Calculated properties

| compound | case | method | length of the new Si-Br bond in the product [Å] |
|---|---|---|---|
| F-terminated Si(100)-(2×1), one F per dimer atom | etch step (*Si)2(*SiF)Si• + HBr(g) → (*Si)2(*SiF)SiBr + H(g) (the dangling bond taking Br from HBr), lateral cell area of 1.18 nm² | r2SCAN+rVV10 | 2.22 |